Within r²SCAN ΔSCF, an O atom (neighbours Ga at 1.90 Å (which has 4 O), Ga at 1.95 Å (4 O), Ga at 1.98 Å (4 O); 2.73 Å from the defect) at an O vacancy holding one H (charge -1; as H on metal; the missing O was bonded to 1 Ga and 3 Zn; nearest metals Zn at 2.0 Å, Ga at 2.2 Å, Zn at 2.5 Å, Zn at 2.5 Å and Zn at 2.7 Å) in low-density a-InGaZnO4 model with ρ = 5.53 g·cm⁻³ (remark: not checked against measurements; a learned potential made the glass; it may ionize in a larger cell; metals trap two of the electrons, and in HSE06 such forms are almost never as stable as charge +1; without the cell's charged background, about 0.2 eV higher per unit of positive charge) is found to have an O 1s core-level binding energy shift relative to the O average in the defect-free film of 0.61 eV.